DFT results

When F on O's site in amorphous InGaZnO4 of low density (4.75 g/cm³) (at an O site originally bonded to Ga at 1.80 Å, Zn at 1.91 Å, Zn at 2.10 Å) is calculated with HSE06 (relaxed in HSE06) (remark: a learned potential made the glass; not checked against measurements; one site in one model), the (-/+) charge transition level below the CBM is -0.42 eV.